Simulation summary

Calculations on CsKNa2Te2 [P4mm] with HSE yield a theoretical smallest direct gap of 2.715 eV.
Calculations on Na<sub>2</sub>YBiO<sub>4</sub> [P2/m] (external pressure of 5 GPa) with GW (G0W0@LDA) yield a theoretical smallest direct gap of 3.796 eV.
With DFT-LDA, we obtain for Be<sub>2</sub>SSe [I-42d] (external pressure of 5 GPa) a theoretical smallest direct gap of 2.417 eV.
Calculations on CaB<sub>2</sub>SiO<sub>6</sub> [R-3] (biaxially strained by +2% in the (11-20) plane) with mBJ yield a theoretical smallest direct gap of 8.084 eV.